Calculated properties

Q: What does r²SCAN+rVV10 give for bilayer CrCuP2S6 (remark: this method failed a lab check: normal stiffness)?
A: The normal stiffness is 54.3 GPa/nm.

Q: What does r²SCAN give for interfacial N-site P in the In0.25Ga0.75N/GaN(0001) heterostructure (2.85 × 10¹⁴ atoms per square centimeter)?
A: The segregation energy (from the interior of GaN) is -0.39 eV, the segregation energy (from the interior of In0.25Ga0.75N) is -0.16 eV, the partition energy (inside In0.25Ga0.75N less inside GaN) is -0.24 eV and the shift of the band offsets (In0.25Ga0.75N less GaN) is -0.14 eV.

Q: What does r²SCAN give for BeMn on amorphous SiO2 (remark: a learned potential made the glass)?
A: The effective work function is 3.980 eV and the work function of the parted electrode is 4.230 eV.

Q: What does r²SCAN+rVV10 with HSE06 band edges give for Rb2Se(111) (Fm-3m) covered by NaH(100) (Fm-3m)?
A: The valence offset (film less substrate) is -0.84 eV and the conduction offset (film less substrate) is 1.43 eV.